Simulation summary

HSE06 with spin-orbit coupling gives GeTe (space group No. 186) a calculated electronic band gap of 1.02 eV. Measurements on GeTe (amorphous) find an optical gap of 0.7 eV (298 K, Tauc gap). HSE06 hybrid DFT gives GaBP2 (space group No. 122) a calculated electronic band gap of 1.66 eV. r2SCAN meta-GGA predicts that Cu2Pd4S (space group No. 123) has a calculated electronic band gap of 0.00 eV. r2SCANh predicts that TaTlO3 (space group No. 221) has a calculated electronic band gap of 1.49 eV. DD-RSH-CAM with spin-orbit coupling gives Be3TeSe2 (space group No. 36) a calculated electronic band gap of 3.76 eV. an optimally tuned hybrid with spin-orbit coupling gives KICl2 (space group No. 62) a calculated electronic band gap of 4.71 eV. HSE06 hybrid DFT predicts that CdGa6As4Se4 (space group P-42m) has a calculated electronic band gap of 1.54 eV. r2SCANh gives Ti5Zr3Bi8O28 (space group No. 1) a calculated electronic band gap of 3.79 eV. HSE06 hybrid DFT gives InTeI (space group P3m1) a calculated electronic band gap of 1.80 eV. an optimally tuned hybrid with spin-orbit coupling predicts that CrVO4-type InPO4 (space group No. 63) has a calculated electronic band gap of 6.07 eV. In the lab, InPO4 (Cmcm) shows a band gap of 4.5 eV (orthorhombic). HSE06 hybrid DFT gives Be2BaS3 (space group No. 63) a calculated electronic band gap of 3.92 eV. HSE06 hybrid DFT predicts that wurtzite MgS (space group No. 186) has a calculated electronic band gap of 4.53 eV.